First-principles data

MACE-MPA-0 (machine-learned potential) gives BaSrSeSO8 [#156] a cell volume per atom of 18.5 Å³/atom.

DFT (r2SCAN) predicts that In4As3Sb [#160] has a cell volume per atom of 30.1 Å³/atom.